BaAgAlF6 [#149], P = 6 GPa
functional: HSE06
calculated minimum direct band gap: 5.171 eV
optical transition energy (median): 16.91 eV